4H-SiC, aluminum–aluminum complex (Al(Si)–Al(Si)), 4H polytype, charge 0, spin 1, on the quasi-cubic site of Si and the quasi-cubic site of Si, about Cs symmetry, nucleus: Si with 4 C at 1.86 to 1.89 Å, 3.57 Å from the atom with the most spin, mean of 2 alike
functional: r2SCAN on HSE06 geometries
remark: the ground state is unsure; probably depends on the cell's size; the isotropic part lacks core polarization
²⁹Si isotropic hyperfine coupling constant: 7.45 MHz
²⁹Si dipolar hyperfine coupling T (A∥ = a_iso + 2T): -0.28 MHz

OH adsorbed on Rh(211) precovered with 1.7 (MeCp) per nm², 1.78 nm² cell
functional: optB88-vdW//rev-vdW-DF2
remark: the same calculation in rev-vdW-DF2 missed its lab check on clean surfaces; the layer has a lower arrangement that the search missed
formation energy (reference species: H2O(g), H2(g)): -0.67 eV